First-principles data

Calculations on one W atom adsorbed on two Ti monolayers grown pseudomorphically on Ta(110) with PBEsol (remark: the program warned about an electronic state; the added element's arrangement is assumed) yield a distance to the closest Ti atom at the transition state for the easiest surface hop of 2.30 Å, an adatom height at the transition state of the easiest hop, relative to the clean surface's outermost atom of 1.63 Å and a size of the adatom's Hirshfeld spin moment at the activated state of the easiest hop of 0.00 μB. With PBEsol, we obtain for an isolated Mn adatom on Ti(0001) (remark: the program warned about an electronic state; functionals disagree on its spin) a d(ad–Ti), shortest, most stable site of 2.22 Å, a had at the global-minimum site (zero at the clean surface's outermost atom) of 1.41 Å and a size of the adatom's Hirshfeld spin moment at its lowest-energy binding site of 0.08 μB. With rev-vdW-DF2, we obtain for a single V adatom on the adsorbate-free Ti-terminated TiN(111) face a distance to the closest Ti atom at the transition state for the easiest surface hop of 2.54 Å, an adatom height at the transition state of the easiest hop, relative to the clean surface's outermost atom of 1.99 Å, a Bader charge at the transition state of the lowest-barrier hop of -0.29 e and a size of the adatom's Hirshfeld spin moment at the activated state of the easiest hop of 2.78 μB.